Nb1 S1 Se3 W1 in P3m1, trigonal
functional: rev-vdW-DF2
V/N: 20.6 Å³/atom